Simulation summary

| compound | space group | functional | remark | top zone-centre optical mode [cm⁻¹] |
|---|---|---|---|---|
| LuCr2AlO6 | R3 | GGA-PBEsol | without LO-TO splitting | 643 |
| CaGd3Se4 | Cmmm, No. 65 | SevenNet-0 (machine-learned potential) | not the ground state; without LO-TO splitting | 178 |
| YLu2NbO7 | Cmcm | MACE-MPA-0 (machine-learned potential) | without LO-TO splitting | 893 |
| ZrSc2Ti3Sn3 | Amm2 | GGA-PBEsol | without LO-TO splitting | 266 |